- ordered Rb₀.₂₅Li₀.₇₅I (Pm-3m, #221): rev-vdW-DF2 (remark: doubtful: the cell and its end members may not have kept one structure) E_mix (ref. RbI and LiI, both Fm-3m) 152.1 meV/atom
- RbLiI2 (P4/mmm): PET-OMAD-S (machine-learned potential) (remark: doubtful: the cell and its end members may not have kept one structure) E_mix (ref. RbI and LiI, both Fm-3m) 150.9 meV/atom